Relaxed structures from a DFT study of an adlayer of CO on Al/Cu-terminated η2-CuAl(001) (axes b < c < a)

They can include metastable forms and reference structures, such as a clean host or a free molecule. Learned potentials proposed many of the starting structures, and made any amorphous part.

A slab (Al60C15Cu55O15), relaxed in rev-vdW-DF2 with the first 80 atoms held:
145
Lattice="11.861 0 0 -5.7262 10.3872 0 0 0 30" pbc="T T F"
Al 3.222 1.439 6
Cu 5.719 1.651 6.026
Al -0.295 3.516 6
Cu 2.202 3.728 6.026
Al 8.048 5.594 6
Cu -1.315 5.806 6.026
Al 4.531 7.671 6
Cu 7.028 7.883 6.026
Al 1.013 9.749 6
Cu 3.511 9.961 6.026
Al 8.217 1.863 6.053
Al 4.699 3.94 6.053
Al 1.182 6.018 6.053
Al -2.335 8.095 6.053
Al 6.008 10.173 6.053
Cu 1.074 1.818 7.314
Cu 9.417 3.895 7.314
Cu 5.9 5.973 7.314
Cu 2.382 8.05 7.314
Cu -1.135 10.128 7.314
Cu 10.333 1.429 7.399
Cu 6.815 3.507 7.399
Cu 3.298 5.584 7.399
Cu -0.219 7.662 7.399
Cu -3.737 9.739 7.399
Al 5.745 1.694 8.638
Al 2.228 3.772 8.638
Al -1.29 5.849 8.638
Al 7.054 7.926 8.638
Al 3.536 10.004 8.638
Al 2.954 0.985 8.86
Al -0.563 3.063 8.86
Al 7.78 5.14 8.86
Al 4.263 7.217 8.86
Al 0.745 9.295 8.86
Al 0.163 0.276 9.083
Al 8.507 2.353 9.083
Al 4.989 4.431 9.083
Al 1.472 6.508 9.083
Al -2.046 8.586 9.083
Cu 7.436 0.541 10.321
Cu 3.919 2.618 10.321
Cu 0.401 4.696 10.321
Cu -3.116 6.773 10.321
Cu 5.227 8.851 10.321
Cu 4.834 0.152 10.406
Cu 1.317 2.229 10.406
Cu -2.201 4.307 10.406
Cu 6.143 6.384 10.406
Cu 2.625 8.462 10.406
Al 9.552 0.107 11.668
Cu 0.189 0.319 11.694
Al 2.686 0.531 11.72
Al 6.035 2.185 11.668
Cu 8.532 2.397 11.694
Al -0.832 2.608 11.72
Al 2.517 4.262 11.668
Cu 5.015 4.474 11.694
Al 7.512 4.686 11.72
Al -1 6.34 11.668
Cu 1.497 6.551 11.694
Al 3.995 6.763 11.72
Al -4.518 8.417 11.668
Cu -2.02 8.629 11.694
Al 0.477 8.841 11.72
Cu 7.404 0.486 12.982
Cu 3.886 2.564 12.982
Cu 0.369 4.641 12.982
Cu -3.148 6.718 12.982
Cu 5.195 8.796 12.982
Cu 4.802 0.097 13.067
Cu 1.284 2.175 13.067
Cu -2.233 4.252 13.067
Cu 6.111 6.33 13.067
Cu 2.593 8.407 13.067
Al 0.214 0.362 14.305
Al 8.557 2.44 14.305
Al 5.04 4.517 14.305
Al 1.523 6.595 14.305
Al -1.995 8.672 14.305
Al 5.795 1.779 14.472
Al 2.277 3.857 14.472
Al -1.24 5.934 14.472
Al 7.103 8.012 14.472
Al 3.586 10.089 14.472
Al 2.981 1.031 14.777
Al -0.537 3.109 14.777
Al 7.807 5.186 14.777
Al 4.289 7.264 14.777
Al 0.772 9.341 14.777
Cu 7.642 0.895 16.098
Cu 10.245 1.284 16.051
Cu 4.125 2.972 16.098
Cu 6.727 3.362 16.051
Cu 0.607 5.05 16.098
Cu 3.209 5.439 16.052
Cu -2.91 7.127 16.098
Cu -0.308 7.516 16.052
Cu 5.434 9.205 16.098
Cu -3.825 9.594 16.051
Al 0.455 0.774 17.33
Al 8.797 2.851 17.331
Al 5.279 4.929 17.331
Al 1.763 7.006 17.331
Al -1.754 9.083 17.331
Cu 3.01 1.083 17.39
Al 5.564 1.391 17.353
Cu -0.509 3.16 17.389
Al 2.045 3.467 17.352
Cu 7.834 5.238 17.39
Al -1.473 5.545 17.353
Cu 4.317 7.316 17.39
Al 6.872 7.624 17.353
Cu 0.8 9.393 17.39
Al 3.355 9.701 17.353
C 3.006 1.078 19.246
C -0.519 3.156 19.245
C 7.821 5.236 19.246
C 4.309 7.314 19.246
C 0.795 9.392 19.246
C 0.222 0.385 19.275
C 5.799 1.802 19.296
C 8.559 2.462 19.275
C 2.275 3.873 19.297
C 5.037 4.539 19.274
C -1.241 5.951 19.297
C 1.524 6.615 19.275
C 7.107 8.034 19.297
C -1.989 8.69 19.275
C 3.593 10.113 19.296
O 0.205 0.36 20.427
O 3.012 1.09 20.399
O 5.815 1.835 20.447
O 8.54 2.437 20.426
O -0.517 3.167 20.398
O 2.288 3.904 20.448
O 5.015 4.513 20.426
O 7.822 5.248 20.399
O -1.227 5.981 20.448
O 1.503 6.588 20.426
O 4.312 7.327 20.399
O 7.122 8.065 20.447
O -2.007 8.663 20.427
O 0.801 9.405 20.399
O 3.61 10.145 20.446

A slab (Al60C15Cu55O15), relaxed in rev-vdW-DF2 with the first 80 atoms held:
145
Lattice="11.861 0 0 -5.7262 10.3872 0 0 0 30" pbc="T T F"
Al 3.222 1.439 6
Cu 5.719 1.651 6.026
Al -0.295 3.516 6
Cu 2.202 3.728 6.026
Al 8.048 5.594 6
Cu -1.315 5.806 6.026
Al 4.531 7.671 6
Cu 7.028 7.883 6.026
Al 1.013 9.749 6
Cu 3.511 9.961 6.026
Al 8.217 1.863 6.053
Al 4.699 3.94 6.053
Al 1.182 6.018 6.053
Al -2.335 8.095 6.053
Al 6.008 10.173 6.053
Cu 1.074 1.818 7.314
Cu 9.417 3.895 7.314
Cu 5.9 5.973 7.314
Cu 2.382 8.05 7.314
Cu -1.135 10.128 7.314
Cu 10.333 1.429 7.399
Cu 6.815 3.507 7.399
Cu 3.298 5.584 7.399
Cu -0.219 7.662 7.399
Cu -3.737 9.739 7.399
Al 5.745 1.694 8.638
Al 2.228 3.772 8.638
Al -1.29 5.849 8.638
Al 7.054 7.926 8.638
Al 3.536 10.004 8.638
Al 2.954 0.985 8.86
Al -0.563 3.063 8.86
Al 7.78 5.14 8.86
Al 4.263 7.217 8.86
Al 0.745 9.295 8.86
Al 0.163 0.276 9.083
Al 8.507 2.353 9.083
Al 4.989 4.431 9.083
Al 1.472 6.508 9.083
Al -2.046 8.586 9.083
Cu 7.436 0.541 10.321
Cu 3.919 2.618 10.321
Cu 0.401 4.696 10.321
Cu -3.116 6.773 10.321
Cu 5.227 8.851 10.321
Cu 4.834 0.152 10.406
Cu 1.317 2.229 10.406
Cu -2.201 4.307 10.406
Cu 6.143 6.384 10.406
Cu 2.625 8.462 10.406
Al 9.552 0.107 11.668
Cu 0.189 0.319 11.694
Al 2.686 0.531 11.72
Al 6.035 2.185 11.668
Cu 8.532 2.397 11.694
Al -0.832 2.608 11.72
Al 2.517 4.262 11.668
Cu 5.015 4.474 11.694
Al 7.512 4.686 11.72
Al -1 6.34 11.668
Cu 1.497 6.551 11.694
Al 3.995 6.763 11.72
Al -4.518 8.417 11.668
Cu -2.02 8.629 11.694
Al 0.477 8.841 11.72
Cu 7.404 0.486 12.982
Cu 3.886 2.564 12.982
Cu 0.369 4.641 12.982
Cu -3.148 6.718 12.982
Cu 5.195 8.796 12.982
Cu 4.802 0.097 13.067
Cu 1.284 2.175 13.067
Cu -2.233 4.252 13.067
Cu 6.111 6.33 13.067
Cu 2.593 8.407 13.067
Al 0.214 0.362 14.305
Al 8.557 2.44 14.305
Al 5.04 4.517 14.305
Al 1.523 6.595 14.305
Al -1.995 8.672 14.305
Al 5.789 1.774 14.467
Al 2.275 3.844 14.47
Al -1.244 5.929 14.474
Al 7.1 8.032 14.489
Al 3.59 10.097 14.463
Al 2.991 1.019 14.772
Al -0.532 3.098 14.774
Al 7.804 5.187 14.771
Al 4.277 7.27 14.776
Al 0.752 9.334 14.755
Cu 7.642 0.874 16.039
Cu 10.284 1.274 16.047
Cu 6.735 3.367 16.021
Cu 3.201 5.41 16.04
Cu -0.314 7.517 16.042
Cu 4.135 2.963 16.083
Cu 0.6 5.042 16.093
Cu -2.918 7.119 16.094
Cu -3.839 9.629 16.086
Cu 5.429 9.191 16.157
Al 3.172 9.473 17.221
Al 8.797 2.833 17.295
Al 5.28 4.89 17.334
Al 1.726 6.959 17.335
Al 6.851 7.541 17.32
Cu 3.118 1.078 17.404
Al 5.628 1.431 17.362
Cu -0.511 3.18 17.392
Al 2.057 3.454 17.352
Cu 7.854 5.192 17.407
Al -1.465 5.579 17.379
Cu 4.303 7.218 17.351
Al -1.777 9.04 17.35
Cu 0.736 9.393 17.394
Al 0.692 0.891 17.686
C 10.824 0.016 17.821
O 4.109 10.193 18.657
C 8.646 2.157 19.2
C -0.605 3.261 19.247
C 4.264 7.519 19.185
C 1.013 9.5 19.23
C 3.212 1.104 19.262
C 5.915 1.984 19.265
C 2.242 3.826 19.309
C 4.976 4.673 19.291
C 7.848 5.062 19.258
C -1.294 6.077 19.308
C 1.491 6.622 19.29
C 7.154 7.983 19.261
C -1.863 8.735 19.32
C 0.469 0.686 19.801
O 8.696 1.939 20.325
O 4.237 7.647 20.328
O 3.3 1.152 20.412
O 5.937 2.07 20.415
O -0.652 3.373 20.395
O 4.916 4.734 20.441
O 7.861 4.978 20.409
O 1.487 6.59 20.442
O 7.228 8.027 20.407
O 1.232 9.606 20.356
O 2.237 3.858 20.46
O -1.294 6.072 20.462
O -1.843 8.766 20.472
O -0.1 0.365 20.739

A slab (Al60C15Cu55O15), relaxed in rev-vdW-DF2 with the first 80 atoms held:
145
Lattice="11.861 0 0 -5.7262 10.3872 0 0 0 30" pbc="T T F"
Al 3.222 1.439 6
Cu 5.719 1.651 6.026
Al -0.295 3.516 6
Cu 2.202 3.728 6.026
Al 8.048 5.594 6
Cu -1.315 5.806 6.026
Al 4.531 7.671 6
Cu 7.028 7.883 6.026
Al 1.013 9.749 6
Cu 3.511 9.961 6.026
Al 8.217 1.863 6.053
Al 4.699 3.94 6.053
Al 1.182 6.018 6.053
Al -2.335 8.095 6.053
Al 6.008 10.173 6.053
Cu 1.074 1.818 7.314
Cu 9.417 3.895 7.314
Cu 5.9 5.973 7.314
Cu 2.382 8.05 7.314
Cu -1.135 10.128 7.314
Cu 10.333 1.429 7.399
Cu 6.815 3.507 7.399
Cu 3.298 5.584 7.399
Cu -0.219 7.662 7.399
Cu -3.737 9.739 7.399
Al 5.745 1.694 8.638
Al 2.228 3.772 8.638
Al -1.29 5.849 8.638
Al 7.054 7.926 8.638
Al 3.536 10.004 8.638
Al 2.954 0.985 8.86
Al -0.563 3.063 8.86
Al 7.78 5.14 8.86
Al 4.263 7.217 8.86
Al 0.745 9.295 8.86
Al 0.163 0.276 9.083
Al 8.507 2.353 9.083
Al 4.989 4.431 9.083
Al 1.472 6.508 9.083
Al -2.046 8.586 9.083
Cu 7.436 0.541 10.321
Cu 3.919 2.618 10.321
Cu 0.401 4.696 10.321
Cu -3.116 6.773 10.321
Cu 5.227 8.851 10.321
Cu 4.834 0.152 10.406
Cu 1.317 2.229 10.406
Cu -2.201 4.307 10.406
Cu 6.143 6.384 10.406
Cu 2.625 8.462 10.406
Al 9.552 0.107 11.668
Cu 0.189 0.319 11.694
Al 2.686 0.531 11.72
Al 6.035 2.185 11.668
Cu 8.532 2.397 11.694
Al -0.832 2.608 11.72
Al 2.517 4.262 11.668
Cu 5.015 4.474 11.694
Al 7.512 4.686 11.72
Al -1 6.34 11.668
Cu 1.497 6.551 11.694
Al 3.995 6.763 11.72
Al -4.518 8.417 11.668
Cu -2.02 8.629 11.694
Al 0.477 8.841 11.72
Cu 7.404 0.486 12.982
Cu 3.886 2.564 12.982
Cu 0.369 4.641 12.982
Cu -3.148 6.718 12.982
Cu 5.195 8.796 12.982
Cu 4.802 0.097 13.067
Cu 1.284 2.175 13.067
Cu -2.233 4.252 13.067
Cu 6.111 6.33 13.067
Cu 2.593 8.407 13.067
Al 0.214 0.362 14.305
Al 8.557 2.44 14.305
Al 5.04 4.517 14.305
Al 1.523 6.595 14.305
Al -1.995 8.672 14.305
Al 5.763 1.781 14.483
Al 2.251 3.818 14.538
Al -1.239 5.92 14.476
Al 7.099 7.998 14.464
Al 3.59 10.099 14.479
Al 2.975 1.018 14.786
Al -0.526 3.088 14.786
Al 7.809 5.167 14.764
Al 4.281 7.248 14.766
Al 0.762 9.355 14.755
Cu 6.706 3.361 16.041
Cu 0.625 5.089 15.995
Cu -0.305 7.551 15.994
Cu -3.833 9.562 16.039
Cu 7.601 0.891 16.066
Cu 10.247 1.291 16.107
Cu 3.229 5.438 16.072
Cu -2.903 7.115 16.077
Cu 5.418 9.166 16.064
Cu 4.066 2.996 16.168
Al 5.329 4.954 17.331
Al -1.476 5.524 17.317
Al 1.789 7.104 17.287
Al 6.852 7.55 17.32
Al -1.755 9.098 17.294
Al 3.324 9.686 17.334
Al 0.425 0.592 17.418
Cu 2.935 1.069 17.405
Al 5.529 1.425 17.372
Al 8.648 2.728 17.444
Cu 7.914 5.185 17.367
Cu 4.311 7.312 17.4
Cu 0.765 9.432 17.391
Al 1.931 3.442 17.494
C 0.146 4.344 17.843
Cu -0.809 2.624 18.093
O -0.318 5.317 18.742
C -1.893 8.261 19.117
C 2.948 0.803 19.244
C 8.374 5.198 19.166
C 1.302 6.65 19.246
C 0.689 9.534 19.243
C 0.219 0.035 19.331
C 5.523 1.924 19.308
C 5.411 4.732 19.319
C 4.22 7.333 19.252
C 7.099 7.726 19.297
C 3.528 10.147 19.284
C 8.171 2.409 19.367
C 2.48 3.777 19.429
C -0.839 2.637 19.969
O -1.807 7.867 20.195
O 8.69 5.237 20.276
O 2.948 0.654 20.389
O 1.297 6.706 20.393
O 4.167 7.35 20.404
O 7.143 7.67 20.445
O 0.642 9.59 20.394
O 3.523 10.187 20.433
O 5.404 1.981 20.454
O 8.11 2.382 20.521
O 5.52 4.777 20.464
O -5.532 10.299 20.479
O 2.575 3.869 20.568
O -0.755 2.825 21.094

A slab (Al60C16Cu55O16), relaxed in rev-vdW-DF2 with the first 80 atoms held:
147
Lattice="11.861 0 0 -5.7262 10.3872 0 0 0 30" pbc="T T F"
Al 3.222 1.439 6
Cu 5.719 1.651 6.026
Al -0.295 3.516 6
Cu 2.202 3.728 6.026
Al 8.048 5.594 6
Cu -1.315 5.806 6.026
Al 4.531 7.671 6
Cu 7.028 7.883 6.026
Al 1.013 9.749 6
Cu 3.511 9.961 6.026
Al 8.217 1.863 6.053
Al 4.699 3.94 6.053
Al 1.182 6.018 6.053
Al -2.335 8.095 6.053
Al 6.008 10.173 6.053
Cu 1.074 1.818 7.314
Cu 9.417 3.895 7.314
Cu 5.9 5.973 7.314
Cu 2.382 8.05 7.314
Cu -1.135 10.128 7.314
Cu 10.333 1.429 7.399
Cu 6.815 3.507 7.399
Cu 3.298 5.584 7.399
Cu -0.219 7.662 7.399
Cu -3.737 9.739 7.399
Al 5.745 1.694 8.638
Al 2.228 3.772 8.638
Al -1.29 5.849 8.638
Al 7.054 7.926 8.638
Al 3.536 10.004 8.638
Al 2.954 0.985 8.86
Al -0.563 3.063 8.86
Al 7.78 5.14 8.86
Al 4.263 7.217 8.86
Al 0.745 9.295 8.86
Al 0.163 0.276 9.083
Al 8.507 2.353 9.083
Al 4.989 4.431 9.083
Al 1.472 6.508 9.083
Al -2.046 8.586 9.083
Cu 7.436 0.541 10.321
Cu 3.919 2.618 10.321
Cu 0.401 4.696 10.321
Cu -3.116 6.773 10.321
Cu 5.227 8.851 10.321
Cu 4.834 0.152 10.406
Cu 1.317 2.229 10.406
Cu -2.201 4.307 10.406
Cu 6.143 6.384 10.406
Cu 2.625 8.462 10.406
Al 9.552 0.107 11.668
Cu 0.189 0.319 11.694
Al 2.686 0.531 11.72
Al 6.035 2.185 11.668
Cu 8.532 2.397 11.694
Al -0.832 2.608 11.72
Al 2.517 4.262 11.668
Cu 5.015 4.474 11.694
Al 7.512 4.686 11.72
Al -1 6.34 11.668
Cu 1.497 6.551 11.694
Al 3.995 6.763 11.72
Al -4.518 8.417 11.668
Cu -2.02 8.629 11.694
Al 0.477 8.841 11.72
Cu 7.404 0.486 12.982
Cu 3.886 2.564 12.982
Cu 0.369 4.641 12.982
Cu -3.148 6.718 12.982
Cu 5.195 8.796 12.982
Cu 4.802 0.097 13.067
Cu 1.284 2.175 13.067
Cu -2.233 4.252 13.067
Cu 6.111 6.33 13.067
Cu 2.593 8.407 13.067
Al 0.214 0.362 14.305
Al 8.557 2.44 14.305
Al 5.04 4.517 14.305
Al 1.523 6.595 14.305
Al -1.995 8.672 14.305
Al 2.27 3.845 14.466
Al -1.227 5.929 14.457
Al 7.07 7.994 14.496
Al 3.573 10.11 14.486
Al 5.776 1.698 14.571
Al 2.983 1.033 14.811
Al -0.525 3.084 14.78
Al 7.786 5.198 14.758
Al 4.283 7.252 14.76
Al 0.769 9.331 14.783
Cu 4.154 2.937 16.01
Cu 6.774 3.356 16.022
Cu 3.227 5.421 15.999
Cu -2.933 7.143 16.015
Cu -3.886 9.642 15.985
Cu 10.248 1.288 16.111
Cu 0.642 5.063 16.089
Cu -0.348 7.511 16.055
Cu 5.377 9.215 16.058
Cu 7.662 0.903 16.176
Cu -0.433 3.165 17.344
Cu 7.78 5.328 17.309
Al -1.531 5.496 17.277
Al 1.812 7.057 17.264
Cu 4.373 7.236 17.321
Al -1.88 9.09 17.309
Cu 0.718 9.411 17.345
Al 8.884 2.985 17.352
Al 2.16 3.494 17.361
Al 5.233 4.76 17.418
Al 3.264 9.561 17.382
Cu 2.993 1.096 17.463
Al 6.936 7.843 17.454
Al -0.107 0.445 17.912
Al 6.103 1.775 17.904
C 4.37 1.184 18.935
C 1.621 1.028 18.953
C 7.582 5.853 19.083
C 4.549 6.752 19.107
C -0.12 3.386 19.154
C 5.601 3.697 19.157
C 2.765 3.911 19.228
C -1.345 5.989 19.208
C 1.614 6.589 19.202
C -2.49 8.69 19.174
C 6.493 8.938 19.175
C 0.383 9.214 19.155
C 8.854 3.182 19.36
C 3.255 9.406 19.397
C 10.715 0.929 19.694
C 7.124 1.31 19.698
O 1.75 1.115 20.123
O 4.25 1.101 20.107
O 7.526 6.065 20.217
O 4.599 6.548 20.241
O 0.054 3.597 20.278
O 5.663 3.783 20.327
O -1.303 6.125 20.346
O 1.566 6.485 20.344
O -2.642 8.693 20.312
O 6.451 8.828 20.344
O 0.204 9.003 20.276
O 2.887 3.898 20.369
O 8.941 3.498 20.465
O 3.177 9.115 20.509
O 10.726 0.97 20.841
O 7.101 1.262 20.845

A slab (Al60C16Cu55O16), relaxed in rev-vdW-DF2 with the first 80 atoms held:
147
Lattice="11.861 0 0 -5.7262 10.3872 0 0 0 30" pbc="T T F"
Al 3.222 1.439 6
Cu 5.719 1.651 6.026
Al -0.295 3.516 6
Cu 2.202 3.728 6.026
Al 8.048 5.594 6
Cu -1.315 5.806 6.026
Al 4.531 7.671 6
Cu 7.028 7.883 6.026
Al 1.013 9.749 6
Cu 3.511 9.961 6.026
Al 8.217 1.863 6.053
Al 4.699 3.94 6.053
Al 1.182 6.018 6.053
Al -2.335 8.095 6.053
Al 6.008 10.173 6.053
Cu 1.074 1.818 7.314
Cu 9.417 3.895 7.314
Cu 5.9 5.973 7.314
Cu 2.382 8.05 7.314
Cu -1.135 10.128 7.314
Cu 10.333 1.429 7.399
Cu 6.815 3.507 7.399
Cu 3.298 5.584 7.399
Cu -0.219 7.662 7.399
Cu -3.737 9.739 7.399
Al 5.745 1.694 8.638
Al 2.228 3.772 8.638
Al -1.29 5.849 8.638
Al 7.054 7.926 8.638
Al 3.536 10.004 8.638
Al 2.954 0.985 8.86
Al -0.563 3.063 8.86
Al 7.78 5.14 8.86
Al 4.263 7.217 8.86
Al 0.745 9.295 8.86
Al 0.163 0.276 9.083
Al 8.507 2.353 9.083
Al 4.989 4.431 9.083
Al 1.472 6.508 9.083
Al -2.046 8.586 9.083
Cu 7.436 0.541 10.321
Cu 3.919 2.618 10.321
Cu 0.401 4.696 10.321
Cu -3.116 6.773 10.321
Cu 5.227 8.851 10.321
Cu 4.834 0.152 10.406
Cu 1.317 2.229 10.406
Cu -2.201 4.307 10.406
Cu 6.143 6.384 10.406
Cu 2.625 8.462 10.406
Al 9.552 0.107 11.668
Cu 0.189 0.319 11.694
Al 2.686 0.531 11.72
Al 6.035 2.185 11.668
Cu 8.532 2.397 11.694
Al -0.832 2.608 11.72
Al 2.517 4.262 11.668
Cu 5.015 4.474 11.694
Al 7.512 4.686 11.72
Al -1 6.34 11.668
Cu 1.497 6.551 11.694
Al 3.995 6.763 11.72
Al -4.518 8.417 11.668
Cu -2.02 8.629 11.694
Al 0.477 8.841 11.72
Cu 7.404 0.486 12.982
Cu 3.886 2.564 12.982
Cu 0.369 4.641 12.982
Cu -3.148 6.718 12.982
Cu 5.195 8.796 12.982
Cu 4.802 0.097 13.067
Cu 1.284 2.175 13.067
Cu -2.233 4.252 13.067
Cu 6.111 6.33 13.067
Cu 2.593 8.407 13.067
Al 0.214 0.362 14.305
Al 8.557 2.44 14.305
Al 5.04 4.517 14.305
Al 1.523 6.595 14.305
Al -1.995 8.672 14.305
Al 5.787 1.776 14.466
Al 2.275 3.855 14.482
Al 7.109 8.005 14.464
Al 3.593 10.091 14.454
Al -1.278 5.874 14.557
Al 2.979 1.018 14.768
Al -0.538 3.089 14.775
Al 7.798 5.188 14.807
Al 4.303 7.251 14.771
Al 0.766 9.345 14.766
Cu 10.205 1.269 16.049
Cu 6.665 3.391 16.029
Cu 3.23 5.439 16.02
Cu -0.275 7.527 16.032
Cu -3.806 9.576 16.027
Cu 7.618 0.903 16.059
Cu 4.093 2.951 16.067
Cu 0.615 5.056 16.069
Cu -2.876 7.103 16.063
Cu 5.468 9.22 16.084
Al 0.475 0.82 17.279
Al 8.72 2.849 17.292
Cu -0.593 3.18 17.333
Al 1.933 3.364 17.307
Al 1.871 7.073 17.323
Cu 4.397 7.299 17.334
Al 6.944 7.655 17.348
Al -1.749 9.033 17.337
Al 3.323 9.637 17.295
Cu 3.028 1.023 17.362
Al 5.563 1.455 17.372
Cu 7.816 5.248 17.432
Cu 0.783 9.443 17.363
Al 4.901 4.665 17.691
Al -1.093 5.824 17.683
C 6.469 5.05 18.945
C -2.692 5.423 18.915
C 0.255 0.359 19.224
C 3.04 0.878 19.214
C 8.302 2.485 19.208
C -0.755 3.088 19.185
C 4.556 7.383 19.184
C -1.798 8.424 19.248
C 0.735 9.625 19.211
C 3.535 10.089 19.242
C 5.563 2.098 19.277
C 2.314 3.777 19.263
C 1.489 6.754 19.297
C 7.362 7.991 19.272
C 3.828 4.46 19.516
C -0.06 6.037 19.523
O 6.598 5.094 20.11
O -2.793 5.371 20.085
O -0.946 2.979 20.311
O 1.731 3.462 20.257
O 2.024 7.069 20.313
O 4.72 7.481 20.316
O 0.197 0.259 20.365
O 3.048 0.753 20.358
O 5.545 2.197 20.423
O 8.239 2.517 20.354
O 7.411 7.922 20.417
O -1.757 8.314 20.393
O 0.718 9.773 20.352
O 3.584 10.206 20.382
O 4.137 4.712 20.63
O -0.369 5.766 20.628

A slab (Al60C16Cu55O16), relaxed in rev-vdW-DF2 with the first 80 atoms held:
147
Lattice="11.861 0 0 -5.7262 10.3872 0 0 0 30" pbc="T T F"
Al 3.222 1.439 6
Cu 5.719 1.651 6.026
Al -0.295 3.516 6
Cu 2.202 3.728 6.026
Al 8.048 5.594 6
Cu -1.315 5.806 6.026
Al 4.531 7.671 6
Cu 7.028 7.883 6.026
Al 1.013 9.749 6
Cu 3.511 9.961 6.026
Al 8.217 1.863 6.053
Al 4.699 3.94 6.053
Al 1.182 6.018 6.053
Al -2.335 8.095 6.053
Al 6.008 10.173 6.053
Cu 1.074 1.818 7.314
Cu 9.417 3.895 7.314
Cu 5.9 5.973 7.314
Cu 2.382 8.05 7.314
Cu -1.135 10.128 7.314
Cu 10.333 1.429 7.399
Cu 6.815 3.507 7.399
Cu 3.298 5.584 7.399
Cu -0.219 7.662 7.399
Cu -3.737 9.739 7.399
Al 5.745 1.694 8.638
Al 2.228 3.772 8.638
Al -1.29 5.849 8.638
Al 7.054 7.926 8.638
Al 3.536 10.004 8.638
Al 2.954 0.985 8.86
Al -0.563 3.063 8.86
Al 7.78 5.14 8.86
Al 4.263 7.217 8.86
Al 0.745 9.295 8.86
Al 0.163 0.276 9.083
Al 8.507 2.353 9.083
Al 4.989 4.431 9.083
Al 1.472 6.508 9.083
Al -2.046 8.586 9.083
Cu 7.436 0.541 10.321
Cu 3.919 2.618 10.321
Cu 0.401 4.696 10.321
Cu -3.116 6.773 10.321
Cu 5.227 8.851 10.321
Cu 4.834 0.152 10.406
Cu 1.317 2.229 10.406
Cu -2.201 4.307 10.406
Cu 6.143 6.384 10.406
Cu 2.625 8.462 10.406
Al 9.552 0.107 11.668
Cu 0.189 0.319 11.694
Al 2.686 0.531 11.72
Al 6.035 2.185 11.668
Cu 8.532 2.397 11.694
Al -0.832 2.608 11.72
Al 2.517 4.262 11.668
Cu 5.015 4.474 11.694
Al 7.512 4.686 11.72
Al -1 6.34 11.668
Cu 1.497 6.551 11.694
Al 3.995 6.763 11.72
Al -4.518 8.417 11.668
Cu -2.02 8.629 11.694
Al 0.477 8.841 11.72
Cu 7.404 0.486 12.982
Cu 3.886 2.564 12.982
Cu 0.369 4.641 12.982
Cu -3.148 6.718 12.982
Cu 5.195 8.796 12.982
Cu 4.802 0.097 13.067
Cu 1.284 2.175 13.067
Cu -2.233 4.252 13.067
Cu 6.111 6.33 13.067
Cu 2.593 8.407 13.067
Al 0.214 0.362 14.305
Al 8.557 2.44 14.305
Al 5.04 4.517 14.305
Al 1.523 6.595 14.305
Al -1.995 8.672 14.305
Al 5.763 1.761 14.496
Al 2.265 3.876 14.486
Al 7.097 7.999 14.466
Al 3.6 10.084 14.457
Al -1.258 5.851 14.572
Al 2.975 1.019 14.759
Al -0.539 3.098 14.783
Al 7.81 5.188 14.811
Al 4.302 7.239 14.779
Al 0.751 9.353 14.757
Cu 7.623 0.91 16.015
Cu 6.67 3.409 15.985
Cu -2.878 7.09 16.01
Cu -0.258 7.508 16.022
Cu -3.804 9.574 15.997
Cu 10.208 1.277 16.056
Cu 4.072 2.981 16.058
Cu 3.217 5.441 16.11
Cu 5.471 9.217 16.088
Cu 0.631 5.055 16.176
Al 0.508 0.821 17.264
Cu 3.071 1 17.319
Al 8.679 2.858 17.308
Cu -0.585 3.174 17.347
Al 1.854 7.139 17.349
Cu 4.396 7.318 17.343
Cu 0.747 9.482 17.308
Al 3.299 9.649 17.277
Al 1.961 3.324 17.383
Al 6.992 7.648 17.362
Al -1.8 8.905 17.424
Al 5.632 1.61 17.453
Cu 7.824 5.251 17.463
Al 4.725 4.598 17.912
Al -0.916 5.924 17.913
C -2.656 5.332 18.934
C 6.454 5.183 18.953
C 3.256 0.5 19.1
C 0.554 10.01 19.081
C 0.315 0.347 19.201
C 8.074 2.458 19.174
C 5.192 2.704 19.176
C -0.912 2.973 19.158
C 4.717 7.538 19.152
C -1.416 7.836 19.159
C -4.252 8.064 19.227
C 3.487 10.14 19.208
C 1.964 3.153 19.395
C 1.824 7.339 19.357
C 3.682 5.083 19.69
C 0.108 5.448 19.704
O -2.776 5.247 20.106
O 6.582 5.27 20.123
O 3.307 0.298 20.236
O 0.501 10.221 20.216
O 0.269 0.241 20.343
O 7.925 2.462 20.313
O 5.151 2.594 20.344
O -1.089 2.759 20.278
O 4.892 7.747 20.275
O -1.353 7.926 20.329
O 3.531 10.275 20.346
O -4.129 8.05 20.368
O 1.894 2.858 20.505
O 1.911 7.655 20.462
O 3.688 5.125 20.837
O 0.096 5.399 20.85
